When orthorhombic TaRuIrRh [Pmmm] is calculated with DFT (PBEsol) (remark: without LO-TO splitting), the ω_max(Γ) is 211 cm⁻¹. When monoclinic TaAl [P2₁/m] is calculated with PET-OMAD-S (machine-learned potential) (remark: without LO-TO splitting), the ω_max(Γ) is 379 cm⁻¹.